First-principles data

When In_Ru at the (10-12) CTB in hexagonal Ru (ruthenium metal) (space group P63/mmc) is calculated with RPBE on r2SCAN geometries (remark: not checked against measurements; the reference site may not be converged), the segregation energy (on the tighter site in the fault plane, negative if bound) is 0.097 eV and the segregation energy (on the lowest site near the fault, negative if bound) is -0.593 eV.
We ran HSE06 on r2SCAN geometries (VASP) on Hf on Ge's site at the I3 (T2) stacking fault on (0001) in Ge (space group P63/mmc) (charge 0) (remark: not checked against measurements) and found that its segregation energy (on the site nearest the fault plane, negative if bound) is 0.093 eV and its segregation energy (on the lowest site near the fault, negative if bound) is 0.079 eV.